Calculated properties

At the r2SCAN meta-GGA level, Ca₂Pt₂Ge [C2/c, #15] (r2SCAN-relaxed structure, b < c < a) shows a Fermi velocity averaged over the Fermi surface of 5.18 ×10⁵ m/s.